tetragonal Nb<sub>5</sub>Cr<sub>4</sub>Fe(101) surface in No. 123, film thickness 12.0 Å by GGA-PBEsol => specific surface energy 3.10 J/m^2
ZrTi3V2C6 in C2/m, (100) surface, 13.7 Å film by BLYP (remark: doubtful: it includes the strain energy of another functional's geometry) => specific surface energy 2.97 J/m^2
corundum-type V2O3 in R-3c, (11-20) surface, 4.8 Å film by PET-OMat-S (machine-learned potential) => specific surface energy 1.38 J/m^2
monoclinic PtGaS(001) surface in No. 4, film thickness 8.4 Å by r²SCAN => specific surface energy 0.69 J/m^2
tetragonal Fe<sub>5</sub>Pt<sub>2</sub>Pd<sub>2</sub>Ni(110) surface in No. 99, film thickness 3.7 Å by r²SCAN => specific surface energy 2.09 J/m^2
orthorhombic Nb<sub>5</sub>Ru<sub>6</sub>Pt(001) surface in No. 71, film thickness 12.7 Å by HSE06 (remark: doubtful: it includes the strain energy of another functional's geometry) => specific surface energy 2.82 J/m^2
β-RbCO<sub>2</sub>(010) surface, film thickness 22.6 Å by HSE06 (remark: doubtful: it includes the strain energy of another functional's geometry) => specific surface energy 1.63 J/m^2
monoclinic Pt<sub>5</sub>PdCu<sub>6</sub>(001) surface in No. 10, film thickness 6.5 Å by LDA (remark: doubtful: it includes the strain energy of another functional's geometry) => specific surface energy 2.16 J/m^2
tetragonal Ti<sub>5</sub>MoCu<sub>2</sub>(100) surface in No. 139, film thickness 11.1 Å by LDA (remark: doubtful: it includes the strain energy of another functional's geometry) => specific surface energy 2.21 J/m^2
orthorhombic Al<sub>2</sub>O<sub>3</sub>(100) surface in No. 36, film thickness 9.7 Å by GGA-PBEsol => specific surface energy 1.70 J/m^2; vs expt.: Al2O3 (phase not stated): mean surface energy = 0.905 J/m² (polycrystal)
hexagonal TaNi<sub>3</sub>(10-10) surface in No. 194, film thickness 8.8 Å by optB86b-vdW (remark: doubtful: it includes the strain energy of another functional's geometry) => specific surface energy 2.68 J/m^2
ScPo in P63/mmc, (11-20) surface, 8.0 Å film by r²SCAN+D3(BJ) => specific surface energy 0.61 J/m^2
rhombohedral Rh<sub>2</sub>ZnSn<sub>4</sub>(10-11) surface in No. 166, film thickness 3.7 Å by r²SCAN => specific surface energy 0.84 J/m^2
cubic BaAuGa(001) surface in No. 198, film thickness 6.9 Å by HISS (remark: doubtful: it includes the strain energy of another functional's geometry) => specific surface energy 0.74 J/m^2
monoclinic CaTl<sub>2</sub>I<sub>4</sub>(100) surface in No. 12, film thickness 13.0 Å by HSE06 (remark: doubtful: it includes the strain energy of another functional's geometry) => specific surface energy 0.04 J/m^2
rhombohedral YNi<sub>2</sub>CuGa<sub>4</sub>(10-10) surface in No. 166, film thickness 5.8 Å by SevenNet-l3i5 (machine-learned potential) (remark: doubtful: the cells may differ in a second way, such as a distortion that only some of them made, so their differences needn't come from the stated change) => specific surface energy 1.14 J/m^2
monoclinic YHf<sub>2</sub>Zr<sub>3</sub>N<sub>6</sub>(100) surface in No. 12, film thickness 13.7 Å by HSE06 (remark: doubtful: it includes the strain energy of another functional's geometry) => specific surface energy 1.62 J/m^2
tetragonal Y<sub>4</sub>NbN<sub>5</sub>(110) surface in No. 79, film thickness 10.6 Å by r²SCAN => specific surface energy 1.83 J/m^2
monoclinic GaAlTe<sub>3</sub>(010) surface in No. 9, film thickness 6.3 Å by PET-OMat-S (machine-learned potential) => specific surface energy 0.26 J/m^2
RhPtCu2 in R3m, (11-20) surface, 8.0 Å film by SOGGA (remark: doubtful: it includes the strain energy of another functional's geometry) => specific surface energy 2.38 J/m^2
tetragonal CaTi<sub>2</sub>Ga<sub>4</sub>(100) surface in No. 139, film thickness 6.8 Å by r²SCAN+SOC (remark: doubtful: it includes the strain energy of another functional's geometry) => specific surface energy 1.48 J/m^2
tetragonal BaAu<sub>2</sub>GaSi(100) surface in No. 129, film thickness 9.1 Å by r²SCAN+SOC (remark: doubtful: it includes the strain energy of another functional's geometry) => specific surface energy 0.80 J/m^2
LaPdCuSn2 in P21/m, (010) surface, 8.9 Å film by PET-OMat-S (machine-learned potential) => specific surface energy 0.87 J/m^2
MgIr2Sn2 in P-3m1, (10-10) surface, 11.6 Å film by TM (remark: doubtful: it includes the strain energy of another functional's geometry) => specific surface energy 1.84 J/m^2
monoclinic TaNi<sub>6</sub>Cu<sub>5</sub>(001) surface in No. 10, film thickness 12.2 Å by SevenNet-l3i5 (machine-learned potential) => specific surface energy 1.39 J/m^2
hexagonal Sc<sub>3</sub>Rh<sub>2</sub>PdGa<sub>3</sub>(10-10) surface in No. 189, film thickness 6.2 Å by r²SCAN => specific surface energy 1.76 J/m^2
orthorhombic WRhPt(100) surface in No. 44, film thickness 6.8 Å by r²SCAN => specific surface energy 2.82 J/m^2
monoclinic Ag<sub>2</sub>CdSiS<sub>3</sub>Se(010) surface in No. 8, film thickness 15.7 Å by MACE-MPA-0+D3(BJ) (machine-learned potential) => specific surface energy 0.57 J/m^2
monoclinic In<sub>2</sub>GaTe<sub>3</sub>(100) surface in No. 12, film thickness 19.2 Å by LDA (remark: doubtful: it includes the strain energy of another functional's geometry) => specific surface energy 0.48 J/m^2
rhombohedral KTlCl<sub>2</sub>(11-20) surface in No. 160, film thickness 10.8 Å by GGA-PBEsol => specific surface energy 0.18 J/m^2
Ti2RhN in R-3m, (11-20) surface, 5.8 Å film by HISS (remark: doubtful: it includes the strain energy of another functional's geometry) => specific surface energy 2.45 J/m^2
trigonal SrAg<sub>2</sub>Te<sub>2</sub>(11-20) surface in No. 164, film thickness 6.9 Å by vdW-DF-C09 (remark: doubtful: it includes the strain energy of another functional's geometry) => specific surface energy 0.57 J/m^2